Calculated properties

rev-vdW-DF2//r2SCAN+rVV10 gives the reaction Zr(dmae)* + 3 F* → Zr vacancy + ZrF3(dmae)(g) (dmae = 2-dimethylaminoethoxide) at a top Zr atom (originally bonded to 6 F; already out on the surface, 6.4 Å from its lattice site) on fluorinated m-ZrO2(-111) with 18.0 F/nm² (rebuilt surface structure, A_cell = 1.33 nm²) (remark: not checked against measurements; the surface has many rebuilt forms, and lower ones may exist; the surface is metastable, as it has a lower form) an E_des of the etch product of 2.55 eV.